Calculated properties

* Y3N2 (yttrium nitride) (#166), (11-20)-oriented surface, 5.2 Å thick: GAM (remark: doubtful: it includes the strain energy of another functional's geometry) specific surface energy 1.4 J/m²
* In3GaScAlP6 (C2): MS0 hole effective mass (harmonic mean over directions) 0.442 mₑ, E_mix (ref. In3GaAl2P6 and In3GaSc2P6, both C222) 2.413 meV atom⁻¹